DFT results

Within mBJ, C16H12N8Se2 (space group P-1, #2) (at 3 GPa) is found to have a mean electron mass of 4.71 electron masses.
Within DFT-HSE06, RhAuRb2F6 (space group Fm-3m, #225) is found to have a mean electron mass of 0.64 electron masses.
Within MN12-SX, Sc2MgSiO6 (space group R-3, #148) (remark: doubtful) is found to have a mean electron mass of 1.64 electron masses.
Ba2Cs2PAs (space group P4mm, #99) was studied in DFT-PBEsol, where its mean electron mass equals 0.29 electron masses.
C6F4I2 (space group P21/c) was studied in r²SCAN+D3(BJ), where its mean electron mass equals 0.78 electron masses.
Zn7MgTe8 (space group I-42m, #121) was studied in DFT-PBEsol, where its mean electron mass equals 0.09 electron masses.
Within DFT-PBEsol, Mg2AsBiO6 (space group R3) is found to have a mean electron mass of 0.73 electron masses.
Within DFT-HSE06, ZnMgSSe (space group R3m, #160) is found to have a mean electron mass of 0.19 electron masses.